DFT results

compound  symmetry  system  theory  remark  result
Ba6PtS5  C2/m, no. 12  -  rev-vdW-DF2  doubtful: it includes the strain energy of another functional's geometry  formation energy per atom -2.0 eV atom⁻¹
D022 Pd3In  -  mercury at the indium position, site fraction 1/8  HSE06  -  substitutional energy 1.3 eV
Ba2Cu3BiO6  P4/mmm, no. 123  neutral copper vacancy (10-fold site), 48-atom supercell, referenced to the pure elements  TM  doubtful: it includes the strain energy of another functional's geometry  defect formation energy 1.6 eV
Sn2SSe3  Pmn21, no. 31  2D form, thickness 1 layer  MGGAC  doubtful  E_vac − E_CBM 5.1 eV
Pb2CdSe3  P-3m1  (10-10) surface, 10.9 Å film  HSE12  -  E_vac − E_CBM 3.8 eV
MgLi2SiSe2S2  C2, no. 5  -  optB88-vdW  -  calculated electronic band gap 2.7 eV
CrAl  -  film, in (110) orientation,, about 11 Å thick, with indium in place of the outermost aluminum  LDA  doubtful  work function 4.4 eV
Ca2MgS3  Immm, no. 71  -  HSE06  -  calculated electronic band gap 3.7 eV
Co2Hf3Ge4  C2/m  Si substituting for Ge (3-fold site), 1 in 16  HSE12  -  spin polarization near E_F 6.15 %; largest local spin magnetic moment μ_spin 1.726 μ_B
Ge2As2Te5  P-3m1, no. 164  antimony at the germanium position, dopant: Sb, 12.5%  rVV10  -  calculated width of the largest electronic gap close to E_F 0.241 eV; calculated HOMO-LUMO energy gap ΔE_HL 0.000 eV
Al2Sn4O11  P-1  -  r2SCAN+D3(BJ)  -  formation energy per atom -2.2 eV atom⁻¹
Si4CGe3  P3m1, no. 156  (11-20)-oriented surface, 5.5 Å thick layer  PBEsol  -  specific surface energy 0.7 J m-2